{"formula": "scandium indium oxide ScIn3O6", "sg": "R3, rhombohedral", "case": "Sc_i^0, 30 atoms per supercell, pure elements as reference", "xc": "LDA", "remark": "doubtful: it includes the strain energy of another functional's geometry", "formation energy [eV]": -1.53}
{"formula": "Ba-Au compound BaAu5", "sg": "P6/mmm, hexagonal", "case": "v_Au^0 (6-fold site), 36-site supercell, μ_Au at the Au-rich limit", "xc": "r2SCAN", "formation energy [eV]": 0.62}
{"formula": "CdI2-type NiO2", "case": "v_O^0, 27-site supercell, μ_Ni at the Ni-rich limit", "xc": "WC", "remark": "doubtful: it includes the strain energy of another functional's geometry", "formation energy [eV]": 0.66}
{"formula": "HgAlInS2Se2", "sg": "C2, monoclinic", "case": "v_In^0, 35 atoms per supercell, pure elements as reference", "xc": "PET-OMat-S (machine-learned potential)", "formation energy [eV]": 3.22}
{"formula": "ZrCoBi", "sg": "F-43m", "case": "neutral Bi-on-Zr antisite, 48-atom cell, from the pure elements", "xc": "PET-OMat-S+D3(BJ) (machine-learned potential)", "formation energy [eV]": 2.71}
{"formula": "InGa3As2P2", "sg": "Pm", "case": "neutral Ga-on-In antisite (next to 4 As), 32-atom cell, from the pure elements", "xc": "PBE", "remark": "doubtful: it includes the strain energy of another functional's geometry", "formation energy [eV]": -0.56}
{"formula": "WSTe", "sg": "P3m1", "case": "neutral Te vacancy (site 3 of 4), 36-atom cell, from the pure elements", "xc": "PBE", "remark": "doubtful: it includes the strain energy of another functional's geometry", "formation energy [eV]": 1.35}
{"formula": "YSc3AlInAs6", "sg": "Pmm2", "case": "neutral As vacancy (site 5 of 6), 24-atom cell, from the pure elements", "xc": "LDA", "remark": "doubtful: it includes the strain energy of another functional's geometry", "formation energy [eV]": 2.48}
{"formula": "GeSb2STe3", "case": "v_Sb^0 (site 1 of 2) in a sheet, 28 atoms per supercell, pure elements as reference", "xc": "PBEsol", "formation energy [eV]": 0.98}
{"formula": "InAl3N4", "sg": "Cm", "case": "neutral Al vacancy (site 2 of 3), 32-atom cell, from the pure elements", "xc": "PBEsol", "formation energy [eV]": 8.90}
{"formula": "Ta3VO8", "sg": "Cmmm", "case": "neutral Ta vacancy (site 2 of 2), 24-atom cell, from the pure elements", "xc": "WC", "remark": "doubtful: it includes the strain energy of another functional's geometry", "formation energy [eV]": 3.54}
{"formula": "ordered Cd0.25Zn0.75S", "sg": "P3m1, trigonal", "case": "Cd_Zn^0 (site 1 of 3), 32 atoms per supercell, pure elements as reference", "xc": "PBEsol", "formation energy [eV]": 0.46}
{"formula": "Ga10AlInP10As2", "sg": "P1", "case": "neutral P vacancy (site 6 of 10), 24-atom cell, from the pure elements", "xc": "SevenNet-0+D3(BJ) (machine-learned potential)", "formation energy [eV]": 1.53}
{"formula": "Al6PAs4Sb", "sg": "P3m1, trigonal", "case": "v_As^0 (site 3 of 4), 48 atoms per supercell, pure elements as reference", "xc": "PBEsol", "remark": "doubtful: it includes the strain energy of another functional's geometry", "formation energy [eV]": 3.90}
{"formula": "TiGeSi", "sg": "C2/c, monoclinic", "case": "Ge_Ti^0, 36 atoms per supercell, pure elements as reference", "xc": "r2SCAN", "formation energy [eV]": 4.77}
{"formula": "titanium tantalum silicide TiTaSi2", "sg": "R-3m, rhombohedral", "case": "v_Si^0, 28 atoms per supercell, pure elements as reference", "xc": "PBE", "formation energy [eV]": 1.40}